DFT results

mBEEF predicts that the (010) surface of Cu2SbTe3 in Cc (7.3 Å film) has an E_vac − EF of 5.29 eV. DFT (LDA) predicts that CaRh2B2 in Fddd has a density of states within about 0.2 eV of the Fermi energy of 0.203 states/eV per atom. DFT-r2SCAN gives Ba_La in LaIr in P63/mmc (substituted fraction x = 1/16) an a of 4.503 Å, a c-axis length of 5.759 Å, a mean dopant-site bond length (CN = 6) of 3.061 Å and a change in cell volume per atom of 0.796 %. DFT-r2SCAN gives the (001) RhNi5Cu6 surface in P2/m (18.4 Å thick) (remark: doubtful) a γ_surf of 1.85 J m⁻². DFT-PBEsol gives As substituting for O (6-fold site) in KNbO3 in Amm2 (1 in 18) (remark: doubtful) a calculated maximum bandgap in the neighbourhood of the Fermi energy of 0.591 eV. DFT-r2SCAN gives K2NaCdF6 in I4/m a heat of formation of -2.53 eV per atom. BEEF-vdW predicts that TiTaCo2Al4 in Pmm2 has a density of states within about 0.4 eV of the Fermi energy of 0.562 states/eV per atom. BLYP predicts that Rb substituting for K (6-fold site) in K3ReH6 in Fm-3m (1 in 12) (remark: doubtful: it includes the strain energy of another functional's geometry) has a ΔE_sub of 0.25 eV. HLE17 predicts that tetragonal nickel rhodite (remark: doubtful: the run may have ended in a false, metastable or unconverged electronic or spin state) has a density of states within about 0.4 eV of the Fermi energy of 0.432 states/eV per atom, a spin polarisation in the vicinity of the Fermi level of -97.89 % and a largest on-site spin moment of 1.441 Bohr magnetons. r2SCAN-L gives neutral V_Ni (site 4 of 4) in Hf2Ni9Al in P4/mmm (48-atom supercell) a density of states within about 0.4 eV of the Fermi energy of 0.699 states/eV per atom. DFT-r2SCAN gives the (100) YRu2GeSi surface in I4mm (8.3 Å thick) a γ_surf of 2.25 J m⁻². AM05 gives the (001) WPt3 surface in Pmmn (9.7 Å thick) (remark: doubtful: it includes the strain energy of another functional's geometry) a γ_surf of 2.31 J m⁻². mBEEF gives P_O in BaIn2O4 in I41/amd (substituted fraction x = 1/16) (remark: doubtful: it includes the strain energy of another functional's geometry) a ΔE_sub of 5.29 eV. PBEsol+SOC gives Co_Li in ilmenite-type lithium metaniobate in R-3 (25% Co doping) a net spin magnetisation per cell of 1.998 Bohr magnetons, a largest on-site spin moment of 1.978 Bohr magnetons and a maximum absolute site-resolved orbital moment m_orb of 0.162 Bohr magnetons. DFT-HSE06 predicts that Ta2Nb2Ru5Co in Cm has a density of states within about 0.4 eV of the Fermi energy of 0.304 states/eV per atom. DFT-r2SCAN predicts that the (010) Ba2Ag surface in Pnma (9.5 Å thick) has a γ_surf of 0.41 J m⁻². DFT-r2SCAN gives neutral N_C in Ti5Al2CN2 in R-3m (40-atom supercell) a density of states within about 0.4 eV of the Fermi energy of 0.428 states/eV per atom. DFT-r2SCAN predicts that a neutral As interstitial in Ca3AsP2 in P-62m (36-atom cell, from the pure elements) has a formation energy of 1.37 eV. DFT-HSE06 predicts that the (11-20) surface of BaTiF6 (barium fluorotitanate) in R-3m (7.4 Å thick) has a mean nearest-neighbor separation of 1.970 Å, a height difference between the highest and lowest nuclei in the film of 6.403 Å and a shortest interatomic distance of 1.811 Å. OFR2 gives Sc2Se3 (scandium sesquiselenide) in R-3c (remark: doubtful: it includes the strain energy of another functional's geometry) a heat of formation of -1.80 eV per atom. DFT (LDA) gives the (100) Co4Ni5 surface in I4/mmm (3.7 Å thick) a net magnetization of 1.17 μ_B/atom. DFT-r2SCAN predicts that the (110) surface of MnIrCoAl in F-43m (10.3 Å film) has an E_vac − EF of 4.84 eV. HISS predicts that the (001) MgZnSi2O6 surface in C2/c (5.0 Å thick) has a calculated min. direct gap of 5.546 eV. TASK predicts that YbNi2Ge2 in I4/mmm has a density of states within about 0.2 eV of the Fermi energy of 0.569 states/eV per atom.